Simulation summary

When orthorhombic Ba₂SrNa in Pmmm is calculated with PET-MAD-S 1.6 (machine-learned potential) (remark: doubtful: it relaxed to a cell whose proportions differ from the given one's by over 8%), the formation energy is 0.04 eV per atom. We ran LDA on stannite-type Cu₂CdSnTe₄ (+0.75% strain applied along the [100] axis) and found that its volume is 28.3 Å³ per atom. When orthorhombic Hf₂Ti₂CN₃ in Cmmm is calculated with MACE-MPA-0 (machine-learned potential) (remark: without LO-TO splitting), the highest zone-center phonon frequency is 681 cm⁻¹. When BTeF in R3m is calculated with r2SCAN+D3(BJ), the lowest optical phonon at the zone centre (negative if imaginary) is 188.0 cm⁻¹. When orthorhombic Ba₂Cu₃S₅ in Cmmm (biaxially strained by +2% in the (001) plane) is calculated with HSE, the volume is 25.0 Å³ per atom. We ran r2SCAN+SOC on Ba2ZnIn3 in Cm and found that its formation energy is -0.55 eV per atom. When monoclinic ordered Pb₂PI₀.₅Br₀.₅ in P2/m is calculated with r²SCAN (remark: without LO-TO splitting), the highest zone-center phonon frequency is 239 cm⁻¹. When MgLa3O in Pm-3m is calculated with GGA-PBEsol, the resistivity times mean free path, ρλ (mean over directions) is 12.31 10⁻¹⁶ Ω m², the Poisson's ratio (Hill average) is 0.264, the longitudinal speed of sound in a polycrystal is 4.252 km/s, the transverse speed of sound in a polycrystal is 2.407 km/s and the elastic Debye temperature is 270.1 K. We ran GGA-PBEsol on tetragonal Ba₂ScLiO₄ in P4/mmm (remark: without LO-TO splitting) and found that its highest zone-center phonon frequency is 805 cm⁻¹. We ran r²SCAN on orthorhombic Nb₂TiMo₃ in Cmm2 and found that its density is 8.737 g/cm³, its mean distance to the nearest neighbour is 2.726 Å, its lattice constant a is 3.194 Å, its lattice constant b is 4.541 Å, its lattice constant c is 13.67 Å and its mean distance from the Ti site to its 14 nearest neighbours is 2.969 Å. When Nb2CuCS2 in P3m1 (at 5 GPa) is calculated with AM05, the calculated band gap is 0.00 eV. When cubic AgLaYAl in F-43m (lattice fixed to that of MgLaYAl) is calculated with MS1, the density of states within about 0.2 eV of the Fermi level is 0.837 states/eV per atom and the mean Fermi velocity is 2.588 10⁵ m/s.